Computed values

HSE12 gives a (001) thin film of PtCaH4 (thickness: approx. 10 Å, indexing: ordered cell) a calculated direct band gap of 2.776 eV.
HSE06 gives LaSrF5 (space group P4/mmm, No. 123) an atomic volume of 14.6 Å^3/atom.
optB88-vdW predicts that a LiC2HO2(010) slab (space group P-1, No. 2) (film 4.7 angstroms in thickness) has an E_surf of 0.44 J m-2.
r2SCAN gives sodium at the indium position in zinc-blende indium(III) antimonide (1 in every 16 substituted) an a-axis length of 6.564 Å, an average distance from the dopant site to its 4 nearest neighbors of 2.913 Å and a ΔV/V (per-atom volumes) of 0.329 %.
r²SCAN+SOC gives the (0001) surface of Ir2Rh (space group P-3m1) (6.6 Å film) an electron work function of 5.43 eV.
PBEsol predicts that AuFeSb4 (space group P2/m, No. 10) (remark: without LO-TO splitting) has an ω_max(Γ) of 290 cm^-1.
r²SCAN-L gives nitrogen at the carbon position (next to 3 Hf and 3 Ti) in Ti2WHfC4 (space group R-3m, No. 166) (1 in every 16 substituted) (remark: doubtful: the cells may differ in a second way, such as a distortion that only some of them made, so their differences needn't come from the stated change) a DOS within ~0.4 eV of EF of 0.239 states/eV per atom.
BEEF-vdW predicts that zinc at the aluminum position (next to 6 Al, 3 Cu and 3 Ti) in AlCuTi2 (space group P3m1, No. 156) (1 in every 8 substituted) (remark: doubtful: it includes the strain energy of another functional's geometry) has a substitution energy E_sub of 0.41 eV.